a-InGaZnO4 (low density, 5.24 g/cc), Zn atom (bonded to 4 O; 3.31 Å from the defect) at an O vacancy holding one H (charge +1; as H on metal; the missing O was bonded to 1 Ga and 2 Zn; nearest metals Ga at 1.9 Å, Zn at 2.1 Å, Zn at 2.2 Å, Zn at 3.0 Å and Ga at 3.0 Å)
functional: r2SCAN meta-GGA
remark: not checked against measurements; a learned potential made the glass; includes a lasting rearrangement of the glass; without the cell's charged background, about 0.2 eV higher per unit of positive charge; with the core hole its sign may differ
initial-state Zn 1s binding-energy shift (relative to its element's mean in the defect-free film): 0.10 eV
initial-state Zn 1s binding-energy shift (relative to the same atom without the defect): 0.20 eV